An O atom (neighbours Ga at 1.87 Å (which has 5 O), In at 2.08 Å (6 O), In at 2.14 Å (5 O); 2.56 Å from the defect) at an O vacancy (charge 0; the missing O was bonded to 3 In and 1 Zn; nearest metals In at 1.7 Å, In at 2.1 Å, Zn at 2.3 Å, In at 2.4 Å and Zn at 3.3 Å) in amorphous 4:1:1 indium-gallium-zinc oxide was studied in HSE06 on r²SCAN geometries (remark: such values missed their lab check; a learned potential made the glass; it may ionize in a larger cell), where its ¹⁷O quadrupolar coupling constant C_Q equals 5.00 MHz and its asymmetry parameter of the nuclear quadrupole interaction equals 0.74. Within binary-encounter-Bethe (BEB) theory on Hartree-Fock orbitals with an ωB97M-V threshold, gaseous Nb(NtBu)Cl3 (name: (tert-butylimido)trichloroniobium) (remark: not checked against measurements; Hartree-Fock's electronic state may differ from DFT's) is found to have a Maxwellian electron-impact ionization rate coefficient at Te = 2 eV of 3.9e-16 m³/s, a Maxwellian electron-impact ionization rate coefficient at Te = 3 eV of 3.7e-15 m³/s, a Maxwellian electron-impact ionization rate coefficient at Te = 5 eV of 2.8e-14 m³/s and a Maxwellian electron-impact ionization rate coefficient at Te = 10 eV of 1.6e-13 m³/s.